Calculated properties

With vdW-DF2, we obtain for Fe incorporated on the Zn sublattice in B1 ZnO (1 in 16) (remark: doubtful: the moment doesn't fit the electron count, so bands are partly filled on this k-mesh) a total spin magnetic moment of the cell of 4.143 μ_B and a maximum site-projected spin moment of 3.588 μ_B.
Calculations on Ba incorporated on the K sublattice (site 2 of 2) in InK2CsCl6 (space group R3) (1 in 6) with DFT (PBEsol) yield a total spin magnetic moment of the cell of 1 μ_B and a maximum site-projected spin moment of 0.341 μ_B.
With DFT (r2SCAN), we obtain for vanadium incorporated on the Al sublattice in zinc-blende AlP (1 in 27) a total spin magnetic moment of the cell of 2 μ_B and a maximum site-projected spin moment of 1.804 μ_B.
Calculations on a neutral native F interstitial in CsHPtF6 (space group C2) (36-atom cell) with r2SCAN+rVV10 yield a total spin magnetic moment of the cell of 1 μ_B and a maximum site-projected spin moment of 0.253 μ_B.
Calculations on a neutral O vacancy (site 6 of 7) in BaCuP2O7 (space group P-1) (44-atom cell) with DFT (r2SCAN) (remark: doubtful: two programs disagree under PBEsol) yield a total spin magnetic moment of the cell of 4 μ_B.
With DD-RSH-CAM, we obtain for neutral antisite Al on the Ta sublattice in AlCoTaLi (space group F-43m) (32-atom cell) (remark: doubtful: the moment doesn't fit the electron count, so bands are partly filled on this k-mesh) a total spin magnetic moment of the cell of 2.25 μ_B and a maximum site-projected spin moment of 2.049 μ_B.
With AM05, we obtain for Nb incorporated on the In sublattice in delafossite InCuO2 (space group R-3m) (25% Nb) (remark: doubtful: the moment doesn't fit the electron count, so bands are partly filled on this k-mesh) a total spin magnetic moment of the cell of 1.345 μ_B and a maximum site-projected spin moment of 1.010 μ_B.
Calculations on Ti incorporated on the In sublattice in WZ InP (1 in 24) with DFT (PBEsol) (remark: doubtful: the moment doesn't fit the electron count, so bands are partly filled on this k-mesh) yield a total spin magnetic moment of the cell of 0.751 μ_B and a maximum site-projected spin moment of 0.530 μ_B.